Calculated properties

* SrRuO4 (space group I41/a), neutral vacancy on the O sublattice (V_O): r2SCAN meta-GGA net magnetic moment of the vacancy supercell relative to the pristine supercell 0.00 μB
* ordered In0.5Al0.5Bi (space group I-42d), neutral vacancy on the Bi sublattice (V_Bi): r2SCAN+rVV10 net magnetic moment of the vacancy supercell relative to the pristine supercell 0.00 μB
* double perovskite Ba2MnWO6 (space group Fm-3m), neutral vacancy on the O sublattice (V_O): r2SCAN+U net magnetic moment of the vacancy supercell relative to the pristine supercell 2 μB
* Ca2NiCoN2 (space group P42/mnm), neutral vacancy on the N sublattice (V_N): r2SCAN meta-GGA net magnetic moment of the vacancy supercell relative to the pristine supercell 1.01 μB
* VIr2Al8 (space group Immm), neutral vacancy on the vanadium sublattice (v_V): r2SCAN meta-GGA net magnetic moment of the vacancy supercell relative to the pristine supercell 0.00 μB
* LiAgV2O4F4 (space group P2/c), neutral O vacancy: HSE06+D3 net magnetic moment of the vacancy supercell relative to the pristine supercell 2 μB
* GeSiS3 (space group P21/c), neutral vacancy on the S sublattice (V_S): r2SCAN meta-GGA net magnetic moment of the vacancy supercell relative to the pristine supercell 0.00 μB
* zincblende MgS, neutral vacancy on the Mg sublattice (V_Mg): r2SCAN meta-GGA net magnetic moment of the vacancy supercell relative to the pristine supercell 2 μB
* NdCuAg (space group C2/m), neutral vacancy on the Cu sublattice (V_Cu): r2SCAN meta-GGA (remark: 4f moments left out) net magnetic moment of the vacancy supercell relative to the pristine supercell 0.00 μB
* Mg2CdTe3 (space group Cc), neutral vacancy on the Mg sublattice (V_Mg): r2SCAN meta-GGA net magnetic moment of the vacancy supercell relative to the pristine supercell 0.00 μB
* Lu7Pt3 (space group P63mc), neutral vacancy on the Pt sublattice (V_Pt): r2SCAN meta-GGA net magnetic moment of the vacancy supercell relative to the pristine supercell -0.30 μB
* InIrO4 (space group P21/c), neutral vacancy on the O sublattice (V_O): r2SCAN meta-GGA net magnetic moment of the vacancy supercell relative to the pristine supercell 0.70 μB
* LaRuSi2 (space group P21/m), neutral La vacancy: r2SCAN meta-GGA net magnetic moment of the vacancy supercell relative to the pristine supercell 0.00 μB
* cadmium ferrite (CdFe2O4), neutral vacancy on the O sublattice (V_O): r2SCAN+U net magnetic moment of the vacancy supercell relative to the pristine supercell 0.00 μB
* Ag2CdSnTe2Se2 (space group C2), neutral Te vacancy: r2SCAN+rVV10 net magnetic moment of the vacancy supercell relative to the pristine supercell 0.00 μB
* Zr3TeCl7 (space group P3m1), neutral Zr vacancy: r2SCAN+rVV10 net magnetic moment of the vacancy supercell relative to the pristine supercell -4 μB